First-principles data

## trigonal MoWS4 (No. 164), Bi_Mo, 1 in every 8 substituted
PBE+D3(BJ) results
remark: doubtful
net spin magnetic moment per cell: 0.962 μ_B

## ZrTiS3Se (P3m1), P substituting for S (site 3 of 3), 1 in 12
PBE+D3(BJ) results
remark: doubtful
net spin magnetic moment per cell: 0.267 μ_B
maximum atom-resolved spin moment: 0.029 μ_B

## In2Ga5AlSe8 (P3m1), Hg substituting for Ga (site 5 of 5), 1 in 20
DFT-LDA results
remark: doubtful
net spin magnetic moment per cell: 0.000 μ_B
maximum atom-resolved spin moment: 0.000 μ_B

## zinc-blende SiGe, V_Si^0, supercell size: 54 atoms
r2SCAN meta-GGA results
remark: doubtful
net spin magnetic moment per cell: 0.249 μ_B
maximum atom-resolved spin moment: 0.022 μ_B

## In2GaAlO6 (P-6m2), Mg substituting for In, 16.7% Mg
WC results
remark: doubtful: a missing or small moment may come from starting with too little spin, or none
net spin magnetic moment per cell: 0.000 μ_B
maximum atom-resolved spin moment: 0.000 μ_B

## tetragonal AlKF4 (No. 119), Pb_K, 1 in every 8 substituted
r2SCAN+rVV10 results
net spin magnetic moment per cell: 1 μ_B
maximum atom-resolved spin moment: 0.249 μ_B

## tetragonal SnTi2PbO6 (No. 99), F_O (1-fold site), with 16.7% fluorine
WC results
net spin magnetic moment per cell: 0.921 μ_B
maximum atom-resolved spin moment: 0.550 μ_B

## NiO2, neutral Ni vacancy in a sheet, under -1.5% of biaxial strain in its plane, 36-atom cell
PBEsol+U results
net spin magnetic moment per cell: 4 μ_B
maximum atom-resolved spin moment: 0.641 μ_B

## cubic BiAgCs2Br6, Cd_Ag, 1 in every 4 substituted
r2SCAN meta-GGA results
remark: doubtful
net spin magnetic moment per cell: 0.378 μ_B
maximum atom-resolved spin moment: 0.045 μ_B

## Hf2IrAgSn2 (R3m), neutral Hf interstitial, 24-atom cell
PW91 results
remark: doubtful: the moment doesn't fit the electron count, so bands are partly filled on this k-mesh
net spin magnetic moment per cell: 1.556 μ_B
maximum atom-resolved spin moment: 0.580 μ_B

## GaIn2P2As (P3m1), neutral P vacancy (next to 1 Ga and 3 In), 24-atom cell
DFT-LDA results
remark: doubtful: the moment doesn't fit the electron count, so bands are partly filled on this k-mesh
net spin magnetic moment per cell: 0.726 μ_B
maximum atom-resolved spin moment: 0.060 μ_B

## cubic IrLiCs2C6N6 (No. 225), N_C^0, supercell size: 32 atoms
HSE06 hybrid DFT results
net spin magnetic moment per cell: 1 μ_B
maximum atom-resolved spin moment: 0.339 μ_B

## monoclinic MgSr2B2S6 (No. 12), N_S (3-fold site), 1 in every 18 substituted
DFT (PBEsol) results
net spin magnetic moment per cell: 1 μ_B
maximum atom-resolved spin moment: 0.315 μ_B

## triclinic ZrHf3S7Se (No. 1), Nb_Hf (site 2 of 3), 1 in every 6 substituted
DFT-LDA results
remark: doubtful: the moment doesn't fit the electron count, so bands are partly filled on this k-mesh
net spin magnetic moment per cell: 0.659 μ_B
maximum atom-resolved spin moment: 0.310 μ_B

## rhombohedral AlGaO3 (No. 148), Co_Ga, 1 in every 8 substituted
PBE+U results
net spin magnetic moment per cell: 3.999 μ_B
maximum atom-resolved spin moment: 3.080 μ_B

## rhombohedral InAlGa2O6 (No. 146), V_Al^0, supercell size: 40 atoms
DFT (PBEsol) results
net spin magnetic moment per cell: 3 μ_B
maximum atom-resolved spin moment: 0.285 μ_B

## K2MnS2 (Ibam), Br substituting for S, 25% Br
DFT (PBEsol) results
net spin magnetic moment per cell: 9 μ_B
maximum atom-resolved spin moment: 3.825 μ_B

## trigonal YLaO3 (No. 164), Ba_Y, with 16.7% barium
DFT-LDA results
net spin magnetic moment per cell: 1 μ_B
maximum atom-resolved spin moment: 0.119 μ_B

## χ-Co3W, Mo_W, 1 in every 6 substituted
AM05 results
remark: doubtful: the smearing may have much effect on the result
net spin magnetic moment per cell: 0.015 μ_B
maximum atom-resolved spin moment: 0.001 μ_B

## 2H-AlN, V_N^0, supercell size: 36 atoms
HSEsol results
remark: doubtful
net spin magnetic moment per cell: 0.250 μ_B
maximum atom-resolved spin moment: 0.006 μ_B

## Sn3PbSe4 (Pm-3m), Al substituting for Pb, 1 in 4
DFT (PBEsol) results
remark: doubtful: the moment doesn't fit the electron count, so bands are partly filled on this k-mesh
net spin magnetic moment per cell: 0.749 μ_B
maximum atom-resolved spin moment: 0.145 μ_B

## tetragonal ZrHfSi2O8 (No. 119), Al_Si (site 1 of 2), 1 in every 6 substituted
DFT (PBEsol) results
remark: doubtful
net spin magnetic moment per cell: 0.482 μ_B
maximum atom-resolved spin moment: 0.043 μ_B

## α-AlLiO2 (No. 166), Cd_Li, 1 in every 16 substituted
DFT-LDA results
net spin magnetic moment per cell: 0.924 μ_B
maximum atom-resolved spin moment: 0.246 μ_B

## gamma-Ni2SiO4, Bi_Si, 1 in every 4 substituted
DFT-LDA results
remark: doubtful: the moment doesn't fit the electron count, so bands are partly filled on this k-mesh
net spin magnetic moment per cell: 15.83 μ_B
maximum atom-resolved spin moment: 1.504 μ_B

## tetragonal K2BrCl (No. 123), Li_i^0, supercell size: 32 atoms
DFT (PBEsol) results
remark: doubtful: the moment doesn't fit the electron count, so bands are partly filled on this k-mesh
net spin magnetic moment per cell: 0.750 μ_B
maximum atom-resolved spin moment: 0.007 μ_B

## rhombohedral Zn2MgO3 (No. 146), Cu_Zn (site 2 of 2), 1 in every 8 substituted
r2SCAN meta-GGA results
net spin magnetic moment per cell: 0.999 μ_B
maximum atom-resolved spin moment: 0.688 μ_B

## hexagonal NbNaSe2 (No. 194), Ba_Na, 25% Ba-doped, under +1.2% (0001) epitaxial strain
DFT (PBEsol) results
remark: doubtful: the moment doesn't fit the electron count, so bands are partly filled on this k-mesh
net spin magnetic moment per cell: 0.625 μ_B
maximum atom-resolved spin moment: 0.239 μ_B

## B5NP4 (Cm), neutral P vacancy (site 1 of 4), 30-atom cell
DFT (PBEsol) results
remark: doubtful
net spin magnetic moment per cell: 0.025 μ_B
maximum atom-resolved spin moment: 0.007 μ_B

## 1T-SnSe2 (No. 164), In_Sn, 1 in every 9 substituted
PBEsol+D3 results
remark: doubtful
net spin magnetic moment per cell: 0.495 μ_B
maximum atom-resolved spin moment: 0.090 μ_B

## monoclinic GeSi2N4 (No. 9), V_N^0 (site 2 of 4), supercell size: 28 atoms
DFT (PBEsol) results
net spin magnetic moment per cell: 1 μ_B
maximum atom-resolved spin moment: 0.223 μ_B

## rhodochrosite (MnCO3) (No. 167), V_C^0, supercell size: 40 atoms
DFT (PBE) results
net spin magnetic moment per cell: 2 μ_B
maximum atom-resolved spin moment: 4.394 μ_B

## monoclinic Ge3Si3N8 (No. 6), V_Ge^0 (site 3 of 3), supercell size: 28 atoms
DFT (PBEsol) results
net spin magnetic moment per cell: 3.999 μ_B
maximum atom-resolved spin moment: 0.704 μ_B